At the r2SCAN meta-GGA level, Ni2Be3Si (space group R-3m) shows a net spin moment of 0.00 μB/atom.

At the r2SCAN meta-GGA level, Pt2ThS4 (space group #88) shows a net spin moment of 0.00 μB/atom.

At the r2SCAN meta-GGA level, Sr3Mg3Pt5TiO18 (space group #5) shows a net spin moment of 0.00 μB/atom.

At the DFT (PBEsol) level, Ca2UO5 (space group #14) shows a net spin moment of 0.00 μB/atom.

According to r2SCAN meta-GGA, MgSn2WO6 (space group #146) has a net spin moment of 0.00 μB/atom.

At the HSE06 hybrid DFT level, ordered CdAs0.5P0.5 (space group #29) shows a net spin moment of 0.00 μB/atom.

According to r2SCAN+rVV10, Li4CdP2 (space group #9) has a net spin moment of 0.00 μB/atom.

At the vdW-DF3-opt2 level, KMgInS3 (space group #63) shows a net spin moment of 0.00 μB/atom.

At the r2SCAN meta-GGA level, TaMo (space group #74) shows a net spin moment of 0.00 μB/atom.

At the r2SCAN+rVV10 level, C15 TaCr2 shows a net spin moment of 0.00 μB/atom.

According to HSE06 hybrid DFT, LiTl2CrF6 (space group #225) (remark: the magnetic order is undecided) has a net spin moment of 0.30 μB/atom.

According to r2SCAN+rVV10, Ba8O7 (space group #225) (remark: the magnetic order is undecided) has a net spin moment of 0.07 μB/atom.

At the r2SCAN meta-GGA level, Zn4B6O12S (space group #217) shows a net spin moment of 0.00 μB/atom.

According to r2SCAN meta-GGA, Ti2Nb5B (space group #63) has a net spin moment of 0.00 μB/atom.

At the r2SCAN meta-GGA level, La3MgSb5 (space group #193) shows a net spin moment of 0.00 μB/atom.

At the r2SCAN meta-GGA level, SrCrRhO4 (space group #62) shows a net spin moment of 0.00 μB/atom.

At the optB86b-vdW level, TiCl2 (space group #164) shows a net spin moment of 0.00 μB/atom.

At the r2SCAN meta-GGA level, Nd3Sc2Ga3O12 garnet (remark: 4f moments left out) shows a net spin moment of 0.00 μB/atom.

According to r2SCAN meta-GGA, ScZrPt6 (space group #225) has a net spin moment of 0.00 μB/atom.

According to r2SCAN+U, scheelite-type PbWO4 (space group I41/a) has a net spin moment of 0.00 μB/atom.

At the revTPSS level, YInRh2O6 (space group Pmc21) shows a net spin moment of 0.00 μB/atom.

According to r2SCAN meta-GGA, Ca2SnO4 (space group #61) has a net spin moment of 0.00 μB/atom.

According to r2SCAN meta-GGA, W4Re3CN2 (space group #187) has a net spin moment of 0.00 μB/atom.

At the r2SCAN meta-GGA level, MgZnSi2N4 (space group P21) shows a net spin moment of 0.00 μB/atom.

According to r2SCAN meta-GGA, LiMgAlF6 (space group #150) has a net spin moment of 0.00 μB/atom.

According to r2SCAN meta-GGA, Ba4Ru3O15 (space group #36) (remark: the magnetic order is undecided) has a net spin moment of 0.00 μB/atom.

At the HSE06 hybrid DFT level, Cs4Zn2PbSn (space group #59) shows a net spin moment of 0.00 μB/atom.

According to r2SCAN+rVV10, PbSn5O12 (space group #65) has a net spin moment of 0.00 μB/atom.

According to r2SCAN+U, Rb4PbTiO6 (space group #38) has a net spin moment of 0.00 μB/atom.

According to HSE06 hybrid DFT, AgScV2Te4 (space group #11) has a net spin moment of 0.00 μB/atom.

At the r2SCAN meta-GGA level, Sr8Mg2NiPt (space group #44) (remark: the magnetic order is undecided) shows a net spin moment of 0.07 μB/atom.

According to r2SCANh, PtSbP (space group #198) has a net spin moment of 0.00 μB/atom.